Computed values

A sheet of SnBiSbTe4 was studied in HSE03 (remark: doubtful), where its EA equals 4.30 eV.
the α-GeTe(11-20) surface (#160) (4.2 Å slab) was studied in HSEsol, where its EA equals 3.89 eV. Measurements on GeTe (R3m) find an electron affinity of 4.2 eV (2e+20 carriers per cm³, from Al-Al2O3-GeTe junction, tunnelling).
Within PBEsol, a neutral sulfur vacancy in a sheet of tungsten sulfide WS2 (simulation box of 36 atoms) is found to have an EA of 4.43 eV.
Within PBE, the B2NAs(010) surface (#8) (7.0 Å slab) is found to have an EA of 4.36 eV.